Computed values

| Formula | Symmetry | System | Theory | Result |
|---|---|---|---|---|
| monoclinic Ga2O3 | - | Zn dopant on a Ga site complexed with an Al dopant on a Ga site, -1 charge state, on the gallium site with 6 oxygen neighbors between 1.94 and 2.07 Å | DFT-r2SCAN | Bader partial charge q on one gallium atom lying 2.7 Å from the defect center 2.00 e; Bader partial charge q on one oxygen atom lying 3.2 Å from the defect center -1.39 e; Bader partial charge q on one oxygen atom lying 3.3 Å from the defect center -1.38 e; Bader partial charge q on one oxygen atom lying 3.4 Å from the defect center -1.30 e; Bader partial charge q on one oxygen atom lying 3.5 Å from the defect center -1.30 e; Bader partial charge q on one gallium atom lying 4.1 Å from the defect center 2.00 e |
| zinc-blende GaAs | F-43m | Mg on Ga's site next to O on As's site, charge 0 | DFT-r2SCAN | mean QTAIM charge q(Ga) of 2 atoms 2.5 Å from the centre of the defect 0.92 e; Bader partial charge q on one arsenic atom lying 3.1 Å from the defect center -0.90 e; mean QTAIM charge q(As) of 2 atoms 3.3 Å from the centre of the defect -0.89 e; Bader partial charge q on one gallium atom lying 3.6 Å from the defect center 0.64 e; mean QTAIM charge q(As) of 2 atoms 3.8 Å from the centre of the defect -0.68 e; mean QTAIM charge q(As) of 2 atoms 4.0 Å from the centre of the defect -0.68 e |